r2SCAN meta-GGA run on BaY2O4 (barium yttrium oxide) [Cmcm], neutral interstitial H (H_i), simulation box of 28 atoms finished: largest shift of a host atom = 0.233 Å
r2SCAN meta-GGA run on NaInTiF6 [P312], neutral F interstitial, 27-atom cell finished: largest shift of a host atom = 1.327 Å
r2SCAN meta-GGA run on AsGaInN [Cm], neutral interstitial O (O_i), simulation box of 32 atoms finished: largest shift of a host atom = 0.923 Å
r2SCAN meta-GGA run on Y2VIr3 [R-3m], neutral Ir-on-V antisite, 24-atom cell finished: largest shift of a host atom = 0.115 Å
r2SCAN+rVV10 run on Nb2PdS6 [C2/m], neutral interstitial H (H_i), simulation box of 27 atoms finished: largest shift of a host atom = 0.091 Å
r2SCAN meta-GGA run on CoCsK2O2 [I4/mmm], neutral Cs interstitial (Cs_i), simulation box of 30 atoms finished: largest shift of a host atom = 1.542 Å
r2SCAN meta-GGA run on FeAsO4 [P-1], neutral Li interstitial, 36-atom cell finished: largest shift of a host atom = 0.161 Å
r2SCAN meta-GGA run on AuBa5Rh2 [Fmmm], neutral Rh interstitial (Rh_i), simulation box of 32 atoms finished: largest shift of a host atom = 0.569 Å
GGA-PBEsol run on CFeHfRu2 [P4/mmm], neutral interstitial N (N_i), simulation box of 30 atoms finished: largest shift of a host atom = 0.159 Å
HSE06 hybrid DFT run on Pb3SSe2 [C2/c], neutral Se interstitial (Se_i), simulation box of 36 atoms finished: largest shift of a host atom = 1.125 Å
r2SCAN meta-GGA run on IrSiTa [Pnma], neutral interstitial C (C_i), simulation box of 24 atoms finished: largest shift of a host atom = 0.153 Å
HSE06 hybrid DFT run on BaAl2S4 (barium aluminum sulfide) [P4/nbm], neutral Al interstitial (Al_i), simulation box of 28 atoms finished: largest shift of a host atom = 0.304 Å
r2SCAN meta-GGA run on GaMnSi [I4/mmm], neutral interstitial O (O_i), simulation box of 30 atoms finished: largest shift of a host atom = 0.433 Å
r2SCAN meta-GGA run on Hf2S3 [R-3], neutral interstitial H (H_i), simulation box of 30 atoms finished: largest shift of a host atom = 0.260 Å
r2SCAN meta-GGA run on In2RhY6 [P-62m], neutral In interstitial (In_i), simulation box of 27 atoms finished: largest shift of a host atom = 1.301 Å
r2SCAN meta-GGA run on MnSe4SnZn [Imma], neutral Se interstitial (Se_i), simulation box of 28 atoms finished: largest shift of a host atom = 1.266 Å